decomposition of surface-bound SiH$_{2}$Cl$_{2}$ to surface-bound SiH$_{2}$Cl and Cl on Si-terminated IrSi(011) (b < a < c) bearing an F precoverage of 5.1 per nm², in-plane cell area 1.57 nm² / RPBE//rev-vdW-DF2 (remark: any barrier to entering the layer is left out; only an estimate, as no saddle converged) / transition-state energy referenced to the vapour-phase reactant: 1.28 eV
the transition state of the gas-phase abstraction MoCp2Cl2 + CH3 → MoCp2Cl + CH3Cl, doublet path / ωB97X-D3(BJ) / unsigned imaginary frequency ν$_{i}$: 548 cm⁻¹ / total Hirshfeld charge of the reactant 1 fragment: -0.01 e / fragment spin population of reactant 1: 0.39
reaction Zr(CH3)2Cp2* → Zr(CH2)(CH3)Cp2* + H* on Al-terminated D023-ZrAl3(110) / harmonic transition-state theory on RPBE//rev-vdW-DF2 (remark: the barrier may be too low, as DFT didn't follow the whole path) / log10(k$_{rev}$/s⁻¹) at 300 °C, per site at unit coverages: -0.1 / common logarithm of the reaction probability per molecule striking the surface from the gas at 300 °C: -16.4
rutile TiO2 in P42/mnm, Al on Ti's site next to a vacancy of O, charge +1, atom: O with 1 Al at 1.87 Å and 2 Ti at 1.93 to 1.98 Å, 1.9 Å from the defect / PBEsol ΔSCF on r2SCAN geometries (remark: such values missed their lab check) / O 1s XPS chemical shift relative to the defect-free host: 0.03 eV